Computed values

When GaAl4As4Sb (I-4m2) is calculated with PET-OMat-S (machine-learned potential), the lowest optical phonon frequency at Γ (imaginary shown as negative) is 57.36 cm^-1. We ran EAM (force field) on Cu5Pd4 (Immm, no. 71) and found that its lowest optical phonon frequency at Γ (imaginary shown as negative) is 42.55 cm^-1. When In2NiIr2Ti3Mg (Amm2, no. 38) is calculated with DFT-PBEsol, the lowest optical phonon frequency at Γ (imaginary shown as negative) is 73.53 cm^-1. When Sc2CaSiO6 (Cc, no. 9) is calculated with rigid-ion Morse (force field), the lowest optical phonon frequency at Γ (imaginary shown as negative) is 102.4 cm^-1. When MoCu2B4 (Immm) is calculated with PET-OMat-S (machine-learned potential), the lowest optical phonon frequency at Γ (imaginary shown as negative) is 71.99 cm^-1. When PbS2 (P4/nmm, no. 129) (same cell size and shape as NpS2) is calculated with DFT-r2SCAN, the lowest optical phonon frequency at Γ (imaginary shown as negative) is -83.93 cm^-1. We ran MACE-MPA-0 (machine-learned potential) on Ag6Pd2Cr (C2/m, no. 12) and found that its lowest optical phonon frequency at Γ (imaginary shown as negative) is 88.89 cm^-1. We ran PET-OMat-S (machine-learned potential) on InCuNi2 (Pmmn, no. 59) and found that its lowest optical phonon frequency at Γ (imaginary shown as negative) is 87.41 cm^-1. When Al5RhNi2 (Imm2, no. 44) is calculated with SevenNet-l3i5 (machine-learned potential), the lowest optical phonon frequency at Γ (imaginary shown as negative) is 58.16 cm^-1. When Ga2B2N3As (R3m, no. 160) is calculated with PET-OMAD-S (machine-learned potential), the lowest optical phonon frequency at Γ (imaginary shown as negative) is 90.30 cm^-1. When La3TeO3 (R-3, no. 148) is calculated with SevenNet-l3i5 (machine-learned potential), the lowest optical phonon frequency at Γ (imaginary shown as negative) is 81.06 cm^-1. When Cr2TaC (Cmmm, no. 65) is calculated with PET-OMat-S (machine-learned potential), the lowest optical phonon frequency at Γ (imaginary shown as negative) is 122.6 cm^-1. We ran SevenNet-l3i5 (machine-learned potential) on CrV2HfC4 (R3m, no. 160) and found that its lowest optical phonon frequency at Γ (imaginary shown as negative) is 93.97 cm^-1. When C6F8O4 (P-1, no. 2) (under an applied pressure of 4.5 GPa) is calculated with HSE06+D3(BJ), the lowest optical phonon frequency at Γ (imaginary shown as negative) is 71.36 cm^-1. When Ni2PtFe5 (I4/mmm, no. 139) is calculated with PET-OMat-S (machine-learned potential), the lowest optical phonon frequency at Γ (imaginary shown as negative) is 94.92 cm^-1. We ran HISS+SOC on PtRbCsC2 (P3m1, no. 156) and found that its lowest optical phonon frequency at Γ (imaginary shown as negative) is 33.05 cm^-1. When Al4Cu5Pt (P3m1, no. 156) is calculated with SevenNet-l3i5 (machine-learned potential), the lowest optical phonon frequency at Γ (imaginary shown as negative) is 34.95 cm^-1. When GaIn5P6 (C2/m, no. 12) is calculated with PET-MAD-S 1.6 (machine-learned potential), the lowest optical phonon frequency at Γ (imaginary shown as negative) is -151.4 cm^-1. When Ni3Co3WTa (Amm2, no. 38) is calculated with PET-OMat-S (machine-learned potential), the lowest optical phonon frequency at Γ (imaginary shown as negative) is 96.26 cm^-1. We ran PET-OMat-S (machine-learned potential) on Ta3TiC2Si2 (P3m1) and found that its lowest optical phonon frequency at Γ (imaginary shown as negative) is 77.19 cm^-1. We ran MEAM (force field) on PdV4 (Fmmm, no. 69) and found that its lowest optical phonon frequency at Γ (imaginary shown as negative) is 79.14 cm^-1. When PdRuP (F-43m, no. 216) is calculated with DFT-HSE06, the lowest optical phonon frequency at Γ (imaginary shown as negative) is 252.0 cm^-1. We ran SevenNet-0 (machine-learned potential) on BiSc4Se3 (I4/mmm, no. 139) and found that its lowest optical phonon frequency at Γ (imaginary shown as negative) is -47.15 cm^-1. When CoNbSi (F-43m, no. 216) (same cell size and shape as MoCoSi) is calculated with DFT-PBEsol, the lowest optical phonon frequency at Γ (imaginary shown as negative) is 315.6 cm^-1. When AlPd6Mg (P4/mmm, no. 123) is calculated with PET-OMAD-S (machine-learned potential), the lowest optical phonon frequency at Γ (imaginary shown as negative) is 91.61 cm^-1. We ran DFT-PBEsol on BaCuZn3 (Pm-3m) and found that its lowest optical phonon frequency at Γ (imaginary shown as negative) is -42.41 cm^-1. When Zr5HfN5 (C2/m, no. 12) is calculated with PET-OMAD-S (machine-learned potential), the lowest optical phonon frequency at Γ (imaginary shown as negative) is 138.3 cm^-1. We ran PET-MAD-S 1.6 (machine-learned potential) on Cu3Nb2Ti2 (P3m1, no. 156) and found that its lowest optical phonon frequency at Γ (imaginary shown as negative) is 143.8 cm^-1. When Ga2In2PSb3 (P-4m2, no. 115) is calculated with PET-OMat-S (machine-learned potential), the lowest optical phonon frequency at Γ (imaginary shown as negative) is 41.35 cm^-1. We ran MACE-MPA-0 (machine-learned potential) on W2Ru5Co (Amm2) and found that its lowest optical phonon frequency at Γ (imaginary shown as negative) is 87.17 cm^-1. When Ag2Tl (Cmcm) is calculated with PET-OMAD-S (machine-learned potential), the lowest optical phonon frequency at Γ (imaginary shown as negative) is 53.55 cm^-1. We ran PET-MAD-S 1.6 (machine-learned potential) on Y6As2SbBi3 (C2/m, no. 12) and found that its lowest optical phonon frequency at Γ (imaginary shown as negative) is 44.95 cm^-1.